Simulation summary

Calculations on an ordered monolayer of the carboxylic acid C13H10O2 (R-COOH → RCOO* + ½ H2, R = biphenyl-4-yl) on pristine Co(0001) (coverage 3.81 molecules nm⁻², 2 per surface cell) with r2SCAN+rVV10 on rev-vdW-DF2 geometries (remark: this kind of calculation missed its lab check; such changes were mostly too negative) yield a change in work function after coating (Δφ) of -1.70 eV.